| compound | system | method | shortest Ni-Ni bond length in the cluster [Å] | d_min to surface Ir [Å] | cluster net charge from Bader analysis [e] | sum of the Hirshfeld spin moments of the cluster atoms [μ_B] | adhesion energy relative to the free cluster frozen in its supported geometry (positive = bound) [eV] |
|---|---|---|---|---|---|---|---|
| Ni2 cluster on Ir(111) | lowest flat-lying form | r2SCAN+rVV10 | 2.47 | 2.40 | 0.53 | 1.8 | 6.51 |